Computed values

formula, space group, system, functional, remark, result
HfZrO4, No. 7, "tantalum–hydrogen complex (Ta(Hf)–H(i)), total spin moment of 0 μB in the -2 charge state and 1 μB in the -3 charge state", r²SCAN, "such barriers missed their lab check, and real ones can be far lower", "height of the crossing point above the initial-state minimum in the configuration coordinate diagram, electron capture at q = -2 0.11 eV"
alpha-Al2O3, -, "iron at an interstitial site, total spin moment of 2 μB in the +2 charge state and 3 μB in the +1 charge state, with a metastable structure in the +2 charge state", HSE, "a lower electronic state was found; such barriers missed their lab check, and real ones can be far lower", "height of the crossing point above the initial-state minimum in the configuration coordinate diagram, electron capture at q = +2 1.05 eV; electron capture barrier from Marcus theory (initial charge state +2) 1.07 eV; activation barrier for capture of a hole at charge +1, Marcus model 1.08 eV"
anatase TiO2, -, "vacant titanium site, total spin moment of 1 μB in the -1 charge state and 0 μB in the -2 charge state, with a metastable structure in the -2 charge state", HISS, "one charge is never the lowest (negative U); the host also self-traps holes; from an extrapolated curve; such barriers missed their lab check, and real ones can be far lower", "classical hole trapping barrier from configuration-coordinate potential energy curves, defect charge -2 before capture 0.23 eV"
alpha-quartz SiO2, P3221, "P on Si's site next to interstitial H, net spin 1 μB at charge -1 and 0 μB at charge -2, in a metastable form at charge -1", r²SCAN, "one charge is never the lowest (negative U); the pair isn't bound at some charges; such barriers missed their lab check, and real ones can be far lower", "height of the crossing point above the initial-state minimum in the configuration coordinate diagram, electron capture at q = -1 0.10 eV; electron capture barrier from Marcus theory (initial charge state -1) 0.15 eV; activation barrier for capture of a hole at charge -2, Marcus model 0.99 eV"
β-Si3N4, -, "boron–carbon complex (B(Si)–C(N)), N site with 3 Si ligands, mean bond length 1.73 Å, net spin moment 1 μB when the charge is +1 and 0 μB when it is 0", HISS, "the carrier changes its orbital on the way; from an extrapolated curve; such barriers missed their lab check, and real ones can be far lower", "classical hole trapping barrier from configuration-coordinate potential energy curves, defect charge 0 before capture 0.05 eV"
wurtzite ZnO, No. 186, "antimony-on-zinc substitution, total spin moment of 0 μB in the +3 charge state and 1 μB in the +2 charge state, with a metastable structure in the +3 charge state", HSE, "one charge is never the lowest (negative U); such barriers missed their lab check, and real ones can be far lower", "classical hole trapping barrier from configuration-coordinate potential energy curves, defect charge +2 before capture 0.02 eV"
hexagonal La2O3, No. 164, "carbon-on-lanthanum substitution, total spin moment of 2 μB in the -3 charge state and 1 μB in the -4 charge state", DD-r2SCAN, "the same atoms are lower as another defect; from an extrapolated curve; such barriers missed their lab check, and real ones can be far lower", "height of the crossing point above the initial-state minimum in the configuration coordinate diagram, electron capture at q = -3 0.01 eV"
4H-SiC, No. 186, "fluorine–vacancy complex (F(C)–Va(C)), on two quasi-cubic C lattice sites, total spin moment 1 μB in the 0 charge state and 0 μB in the -1 charge state", r²SCAN, "the carrier changes its orbital on the way; one vibration describes it poorly; such barriers missed their lab check, and real ones can be far lower", "height of the crossing point above the initial-state minimum in the configuration coordinate diagram, electron capture at q = 0 0.11 eV; electron capture barrier from Marcus theory (initial charge state 0) 0.01 eV; activation barrier for capture of a hole at charge -1, Marcus model 0.66 eV"
wurtzite GaN, P63mc, "Mg on Ga's site next to a vacancy of Ga, net spin 1 μB at charge +1 and 0 μB at charge 0", r²SCAN, "the spin is unsure; such barriers missed their lab check, and real ones can be far lower", "height of the crossing point above the initial-state minimum in the configuration coordinate diagram, electron capture at q = +1 0.71 eV; electron capture barrier from Marcus theory (initial charge state +1) 0.99 eV; activation barrier for capture of a hole at charge 0, Marcus model 0.01 eV"
diamond cubic Si, -, "bismuth–platinum complex (Bi(Si)–Pt(Si)), total spin moment of 1 μB in the 0 charge state and 0 μB in the -1 charge state, with a metastable structure in the -1 charge state", r²SCAN, "the spin is unsure; from an extrapolated curve; such barriers missed their lab check, and real ones can be far lower", "classical hole trapping barrier from configuration-coordinate potential energy curves, defect charge -1 before capture 1.68 eV"
zinc-blende InP, No. 216, "phosphorus self-interstitial, total spin moment of 0 μB in the +1 charge state and 1 μB in the 0 charge state", r²SCAN, "a lower electronic state was found; one vibration describes it poorly; such barriers missed their lab check, and real ones can be far lower", "classical hole trapping barrier from configuration-coordinate potential energy curves, defect charge 0 before capture 0.00 eV"
C, Fd-3m, "Ge on C's site next to Mg on C's site, net spin 0 μB at charge 0 and 1 μB at charge -1", HSE, "it has rearranged away from the named sites; the carrier changes its orbital on the way; from an extrapolated curve; such barriers missed their lab check, and real ones can be far lower", "height of the crossing point above the initial-state minimum in the configuration coordinate diagram, electron capture at q = 0 0.19 eV"